DFT results

orthorhombic Al₃N₂As in Imm2, (100)-oriented surface, film thickness 4.9 Å by GGA-PBEsol (remark: doubtful: it includes the strain energy of another functional's geometry) -> γ_surf 1.31 J m-2
RhTe2 in Pnnm, (100) surface, 10.8 Å film by PET-OMat-S (machine-learned potential) -> γ_surf 0.74 J m-2
Ru3Co in C2/m, (001) surface, 4.6 Å film by GGA-PBEsol -> γ_surf 3.15 J m-2
monoclinic Ru₅Rh in C2/m, (100)-oriented surface, film thickness 6.5 Å by PET-OMat-S (machine-learned potential) -> γ_surf 2.55 J m-2
monoclinic VMo₂GeSi₅ in Cm, (010)-oriented surface, film thickness 9.0 Å by SevenNet-0 (machine-learned potential) -> γ_surf 1.06 J m-2
orthorhombic silica in Pna2₁, (010)-oriented surface, film thickness 7.1 Å by PW91 -> γ_surf 2.04 J m-2; vs experimental value: SiO2 (phase not stated): mean surface energy 0.307 J/m² (silica)
NiAs-type vanadium phosphide in P6₃/mmc, (101̄0)-oriented surface, film thickness 10.7 Å by GGA-PBEsol -> γ_surf 1.90 J m-2
hexagonal lithium niobite in P6₃/mmc, (112̄0)-oriented surface, film thickness 5.8 Å by GGA-PBE (remark: doubtful: it includes the strain energy of another functional's geometry) -> γ_surf 2.30 J m-2
orthorhombic Ag₂PdSn in Pmmn, (100)-oriented surface, film thickness 4.6 Å by GGA-PBE (remark: doubtful: it includes the strain energy of another functional's geometry) -> γ_surf 0.57 J m-2
rhombohedral ordered InP₀.₅As₀.₅ in R3m, (112̄0)-oriented surface, film thickness 8.6 Å by PBE+D4 (remark: doubtful: it includes the strain energy of another functional's geometry) -> γ_surf 0.69 J m-2
rhombohedral ScGaO₃ in R3c, (112̄0)-oriented surface, film thickness 5.2 Å by SevenNet-0 (machine-learned potential) -> γ_surf 1.14 J m-2
cubic AuCd₃ in Pm3̄m, (111)-oriented surface, film thickness 9.8 Å by SevenNet-0 (machine-learned potential) -> γ_surf 0.40 J m-2
rhombohedral ordered In₀.₅Al₀.₅P₀.₅As₀.₅ in R3m, (112̄0)-oriented surface, film thickness 6.2 Å by GGA-PBEsol (remark: doubtful: it includes the strain energy of another functional's geometry) -> γ_surf 0.71 J m-2
ZnSnAsP in Cc, (010) surface, 4.1 Å film by PET-MAD-S 1.6+D3(BJ) (machine-learned potential) -> γ_surf 0.76 J m-2
monoclinic indium monotelluride in C2/m, (010)-oriented surface, film thickness 8.8 Å by GGA-PBEsol -> γ_surf 0.28 J m-2
tetragonal PtNi₂ in I4/mmm, (110)-oriented surface, film thickness 3.7 Å by EAM (force field) -> γ_surf 2.44 J m-2
orthorhombic ordered Hf₀.₅Zr₀.₅Si in Pmc2₁, (010)-oriented surface, film thickness 10.6 Å by GGA-PBE -> γ_surf 2.26 J m-2
delafossite CuInO2 in R-3m, (11-20) surface, 6.7 Å film by r2SCAN meta-GGA -> γ_surf 1.05 J m-2
tetragonal ordered CdS₀.₅Se₀.₅ in P4/mmm, (110)-oriented surface, film thickness 8.3 Å by GGA-PBEsol -> γ_surf 0.35 J m-2
orthorhombic HfMoP₂ in Imm2, (010)-oriented surface, film thickness 3.4 Å by GGA-PBE -> γ_surf 1.89 J m-2
Pd in Fm-3m, (111) surface, 8.9 Å film by PW91 (remark: doubtful: it includes the strain energy of another functional's geometry) -> γ_surf 1.30 J m-2; vs experimental value: Pd (fcc, Fm-3m): mean surface energy 2.1 J/m²
zinc-blende BP in F-43m, (110) surface, 6.4 Å film by MACE-MPA-0 (machine-learned potential) -> γ_surf 1.70 J m-2
B19 WIr, (100)-oriented surface, film thickness 6.7 Å by GGA-PBEsol -> γ_surf 3.12 J m-2
rhombohedral ordered Mg₀.₂Cd₀.₄Zn₀.₄Te in R3m, (112̄0)-oriented surface, film thickness 6.7 Å by r2SCAN meta-GGA -> γ_surf 0.31 J m-2
orthorhombic TiWAl₄ in Amm2, (010)-oriented surface, film thickness 9.6 Å by r²SCAN+SOC (remark: doubtful: it includes the strain energy of another functional's geometry) -> γ_surf 1.88 J m-2
Cd3SeTe2 in P3m1, (11-20) surface, 4.6 Å film by PET-MAD-S 1.6 (machine-learned potential) -> γ_surf 0.24 J m-2
Ti4CrFe2Ni in R3m, (11-20) surface, 8.5 Å film by r²SCAN+rVV10 (remark: doubtful: it includes the strain energy of another functional's geometry) -> γ_surf 2.90 J m-2
SrHfZn2 in P4/mmm, (110) surface, 7.4 Å film by GGA-PBE -> γ_surf 0.78 J m-2
tetragonal NbRh in P4/mmm, (110)-oriented surface, film thickness 6.0 Å by PET-OMat-S (machine-learned potential) -> γ_surf 2.27 J m-2
trigonal Sn₃CGe₂ in P3m1, (112̄0)-oriented surface, film thickness 4.1 Å by PET-OMat-S (machine-learned potential) -> γ_surf 0.42 J m-2
chalcopyrite silver gallium sulfide in I4̄2d, (110)-oriented surface, film thickness 6.0 Å by r2SCAN meta-GGA -> γ_surf 0.48 J m-2
RuO2 in P42/mnm, (001) surface, 10.8 Å film by CHGNet 0.3.0 (machine-learned potential) -> γ_surf 1.16 J m-2